- Chevrel-phase NdMo6Se8: r²SCAN+rVV10 spin polarisation of the current, negative for the minority spin 0.00 %, root-mean-square Fermi velocity 1.54 10⁵ m/s, lowest plasma frequency of any direction 0.91 eV, resistivity times mean free path 50.7 10⁻¹⁶ Ω m², resistivity times mean free path, along the best axis 26.3 10⁻¹⁶ Ω m², resistivity times mean free path, along the worst axis 94.8 10⁻¹⁶ Ω m²
- (001) orthorhombic LiGdO2 surface (Pnma, No. 62): r2SCAN meta-GGA surface energy 1.1 J/m²
- cubic SrSc2Se4 (Fd-3m, No. 227): HSE06 hybrid DFT calculated least direct gap 2.68 eV
- (11-20) hexagonal HfZn3 surface (P63/mmc, No. 194): r²SCAN+rVV10 work function 4.5 eV
- orthorhombic Ti4SiC2 (Cmcm, No. 63): anisotropic Eliashberg theory in r²SCAN superconducting temperature by anisotropic Eliashberg theory in r2SCAN 0.0 K
- BiGeTe3 (R3m): r²SCAN+rVV10 energy of formation -0.1 eV per atom
- C15 CaPd2: DFT (PBEsol) resistivity at 300 K of a square wire 8 nm wide 35.5 μΩ cm
- HfMoN (P4/nmm): r2SCAN meta-GGA energy of formation -1.3 eV per atom